Simulation summary

A Ga atom (neighbours O at 1.89, 1.90, 1.92 and 2.10 Å; H at 1.71 Å; nearest metal In at 3.11 Å; 1.71 Å from the defect) at an O vacancy holding one H (charge +1; as H on metal; the missing O was bonded to 3 In and 1 Ga; nearest metals Ga at 1.9 Å, In at 2.2 Å, In at 2.4 Å, In at 2.5 Å and Ga at 3.4 Å) in amorphous In-Ga-Zn-O (In:Ga:Zn = 2:1:2) was studied in HSE06 ΔSCF on r2SCAN geometries (remark: not checked against measurements; a learned potential made the glass; without the cell's charged background, about 0.2 eV higher per unit of positive charge), where its EB(Ga 2p) − ⟨EB(Ga 2p, defect-free film)⟩ equals 0.36 eV.
Within PBEsol at r2SCAN's lattice, Si on Hf's site next to Y on Hf's site in monoclinic HfO2 in P21/c (charge -1, C1 symmetry) (remark: the structure may be metastable in r2SCAN) is found to have an average distance between the defect Si atom and 3 neighboring O atoms of 1.660 angstrom.
the gas-phase reaction SiMe3(OSiH3) → SiMe2(OSiH3) + Me was studied in ωB97M(2)//PBE0-D3(BJ), where its bond-breaking enthalpy at 298 K equals 399.5 kJ mol⁻¹.
Within binary-encounter-Bethe (BEB) theory on Hartree-Fock orbitals with an ωB97M-V threshold, gaseous Ru(EtCp)2 (name: bis(ethylcyclopentadienyl)ruthenium) (remark: not checked against measurements; Hartree-Fock's electronic state may differ from DFT's) is found to have a total ionization cross section at an incident electron energy of 8 eV of 0.293 Å², a total ionization cross section at an incident electron energy of 10 eV of 1.34 Å², a total ionization cross section at an incident electron energy of 12 eV of 3.26 Å², a total ionization cross section at an incident electron energy of 15 eV of 6.72 Å², a total ionization cross section at an incident electron energy of 20 eV of 14.4 Å² and a total ionization cross section at an incident electron energy of 30 eV of 26.0 Å².
CHCCCHCHC* on Ir(211) was studied in optB88-vdW//rev-vdW-DF2 (remark: the same calculation in rev-vdW-DF2 missed its lab check), where its E_form using CH4 gas and H2 gas as references equals 5.87 eV.
Within HSE06-D3(BJ)//r2SCAN+rVV10, pyridine adsorbed on Si(100) (2×1) reconstructed surface with every dimer atom capped by one H (1.18 nm² supercell) (remark: not checked against measurements) is found to have a non-dissociative adsorption energy (negative if bound) of -0.34 eV.
Within ωB97M-V//ωB97X-D3(BJ), the gas-phase dissociation ZrH2F2⁻ → ZrHF2 + H⁻ (remark: not checked against measurements) is found to have a ΔE of dissociation at 0 K of 3.19 eV.
the reaction SiF3CH3(a) → SiF2CH3(a) + F(a) on RhSi(011) in the MnP structure with Si termination (axes b < a < c) was studied in RPBE//rev-vdW-DF2 (remark: the reactant is unbound in this method, so this means little), where its ETS − EIS, with the adsorbed reactant as initial state equals 1.09 eV.
B(C) in 4H-silicon carbide (Wyckoff 2a site with 4 Si neighbours, mean distance 1.89 Å, chemical potentials set to the elemental phases) was studied in HSE06 (remark: not checked against measurements), where its E_form (EF at midgap) equals 1.73 eV, its lowest-formation-energy charge state at midgap equals -1 e, its E_form at the VBM (q = +1) equals 2.55 eV, its E_form at the VBM (q = 0) equals 2.70 eV and its E_form at the VBM (q = -1) equals 3.30 eV.
Within r2SCAN on HSE06 geometries, O(N) in hexagonal boron nitride (at the measured lattice, charge 0, spin 1/2, about Cs symmetry, nucleus: N with 3 B at 1.44 to 1.45 Å, 3.9 Å from the atom with the most spin, mean of 2 alike) (remark: in a test radical the isotropic part was over 25% off the all-electron value) is found to have an isotropic ¹⁴N hfcc of 1.82 MHz and a dipolar hyperfine coupling T of ¹⁴N (A∥ = A_iso + 2T) of 0.25 MHz.
Within PBEsol, the band of the umbrella of SiH3 bonded to Si (2 modes per cell) at the reacting site after the step Si2H6(g) → SiH3* + SiH3* (at the two atoms of one dimer (bare Si and bare Si)) on otherwise H-saturated 2×1 Si0.5Ge0.5(001) surface (cell area 2.5 nm²) (remark: the product may have lower forms) is found to have a harmonic band position averaged over modes with intensities as weights of 804 1/cm.
Within TASK on r2SCAN+rVV10 geometries, a short-circuited SrIrO3/PbZr0.5Ti0.5O3/SrIrO3 (001) capacitor with a tetragonal P4mm film and IrO2-terminated electrodes (17 cation planes thick, ending in PbO, ordered alloy, cubic perovskite SrIrO3 strained to fit the film, abrupt single-domain model) (remark: the same calculation in HSE06 missed its lab check; sensitive to spin) is found to have a Φn (P pointing away from the interface) of 2.42 eV, a Schottky barrier for electrons ΦBn (P toward the contact) of 1.04 eV, a Φp (P pointing away from the interface) of 1.00 eV and an EF − EV at the interface that the polarisation points towards of 2.38 eV.
Within detailed balance with unit sticking on r2SCAN+rVV10//rev-vdW-DF2, the cyclopentadiene/Cu(111) adsorption system (remark: the same calculation in rev-vdW-DF2 missed its lab check on binding energies) is found to have a lg(k_des/s⁻¹) at T = 200 °C of 6.8, a lg(k_des/s⁻¹) at T = 300 °C of 8.4 and a lg(k_des/s⁻¹) at T = 400 °C of 9.6.
Within HSE06, N(i) in bixbyite indium oxide (Δμi = 0 for all elements, relative to the elemental phases) (remark: a lower state may be missing; not checked against measurements) is found to have an E_form (EF at midgap) of 2.98 eV, a lowest-formation-energy charge state at midgap of 2 e, an E_form at the VBM (q = +3) of -0.62 eV, an E_form at the VBM (q = +2) of 0.38 eV, an E_form at the VBM (q = +1) of 2.45 eV and an E_form at the VBM (q = 0) of 4.66 eV.
Sb(Al) in aluminum nitride (defects of charge +2 at 1×10²⁰ cm⁻³, no scattering by free electrons or holes, mean over crystal directions) was studied in r2SCAN + T-matrix and Boltzmann transport (remark: this method missed its lab check on dopants that give free carriers; the defect's scattering is probably a little low), where its LTC at 300 K with a 20 nm boundary MFP equals 28.0 W/m·K, its LTC at 300 K with a 100 nm boundary MFP equals 55.3 W/m·K and its LTC at 300 K with a 1000 nm boundary MFP equals 83.7 W/m·K.
Within HSE06 on r2SCAN+rVV10 geometries, a parallel two-layer stack with GaSe (AbbA) below and HfSe2 (BcA) above (stacking order: bottom → top, anions: uppercase, in-plane lattices: strained to match) (remark: not checked against measurements) is found to have a calculated band gap Eg of 1.3 eV.
Within r2SCAN, V(N) in gallium nitride (net spin moment: 1 μB for charge +2, 0 μB for charge +1) (remark: one charge is never the lowest (negative U); one charge would lose its carrier to a band; such values missed their lab check) is found to have an effective phonon frequency ħΩ for charge state +2 in the +2/+1 configuration coordinate diagram of 20 meV, a lattice relaxation energy in charge state +1, starting from the relaxed structure of charge state +2 of 0.84 eV, a Huang-Rhys parameter for charge state +1, from the relaxed geometry of charge state +2 of 31, an effective phonon frequency ħΩ for charge state +1 in the +2/+1 configuration coordinate diagram of 24 meV and a photoluminescence linewidth at 0 K for recombination of a conduction-band electron with the defect in charge state +2 of 0.40 eV.
The reaction C6H13S* → C6H13* + S* at a full inhibitor layer of hexanethiol (bound by HexSH → C6H13S* + ½ H2; 6.1 per nm²) on pristine W(110) (1.48 nm² supercell) was studied in r2SCAN+rVV10 (remark: the reference surface relaxed to a lower form), where its S–C separation at the saddle point for the bond that breaks equals 2.49 angstrom, its lower limit on the imaginary-mode wavenumber at the TS equals 133 1/cm and its zero-point energy (ZPE) correction to the activation barrier equals -0.06 eV.
the aqueous cleavage of the Ge-S bond of Ge(OH)3-SGeH3 (a cluster model of sulfur-passivated germanium) by acid hydrolysis with H3O⁺ (plus 3 explicit H2O, etchant conc. 1 M, proceeding associatively on a path other than the lowest found) was studied in PBE0-D3(BJ)/SMD//B3LYP-D4 (remark: this method missed its lab check; probably too high, as the hydronium must stay beside the bond), where its Gibbs free energy barrier at 25 °C (largest rise from the reactants or any preceding minimum) equals 100.0 kJ mol⁻¹.
An O atom (of a hydroxyl; neighbours Ga at 1.84 Å (which has 4 O), In at 2.17 Å (6 O); H at 0.997 Å; 1.0 Å from the defect) at interstitial H (charge +1; as a hydroxyl; nearest metals Zn at 2.4 Å, Ga at 2.4 Å, In at 2.7 Å, Zn at 3.1 Å and In at 3.1 Å) in amorphous In-Ga-Zn-O (In:Ga:Zn = 1:3:2) (broadening of 1 eV, energy axis shifted so the ZnO peak matches experiment) was studied in r2SCAN with half a core hole (remark: such values missed their lab check; a learned potential made the glass), where its O K-edge absorption onset at a cross section of 0.25 Mb equals 533.09 eV, its spectral centroid Ec of the oxygen K-edge absorption in the range 528 to 548 eV equals 540.53 eV, its oxygen K-edge absorption peak energy (1st of 3 peaks) equals 535.3 eV, its energy of the 2nd of 3 peaks in the O K-edge XANES equals 541.1 eV and its O K-edge XANES peak position (peak 3 of 3) equals 544.4 eV.
Within HSE06+D3(BJ)//r2SCAN+rVV10, W_4/1T-PtSe2 (monolayer) (without surface reaction) (remark: the same calculation in r2SCAN+rVV10 missed its lab check; rests on an intact structure that is metastable against reacting with the surface; the flat form isn't level) is found to have an energy of the heaped or upright form less the flat-lying form of -0.48 eV.
Within r2SCAN on r2SCAN+rVV10 geometries, the reaction Ta-O + H2 → Ta-H + H-O of one molecule with one Ta-O bond in Ta2O5 (amorphous) (a single typical 2.05 Å bond between the attacked Ta (bound to 6 O) and the leaving O (bound to 3 Ta, angles to the bond 108° and 124°)) (remark: the same calculation in r2SCAN+rVV10 missed its lab check on reaction energies; a learned potential made the glass; the search is unsure in glasses with a metal; reducing the cations instead may be far more favourable; the attacked bond doesn't fully break) is found to have a ΔEr with respect to the isolated gas molecule and the empty glass host (exothermic if < 0) of 1.47 eV.
An O atom (bonded to 1 In, 2 Ga and 1 Zn; 2.65 Å from the defect) at an O vacancy (charge 0; the missing O was bonded to 2 In and 2 Zn; nearest metals Zn at 1.5 Å, Zn at 1.9 Å, In at 1.9 Å, In at 2.4 Å and Ga at 3.5 Å) in amorphous InGaZnO4 (cooled at 270 K/ps) was studied in r2SCAN (remark: not checked against measurements; a learned potential made the glass; with the core hole its sign may differ), where its initial-state O 1s core-level binding energy shift relative to the O average in the defect-free film equals 0.31 eV and its change in the atom's initial-state O 1s binding energy on introducing the defect equals 0.22 eV.
Within DD-r2SCAN, Cr on Si's site in beta-Si3N4 in P63/m (in its lowest form at each charge) (remark: not checked against measurements) is found to have a relaxation volume (charge state -1, electron reservoir at the VBM) of 7.6 Å^3 and an Ω_rel for q = -1 with EF at the conduction-band minimum of 5.4 Å^3.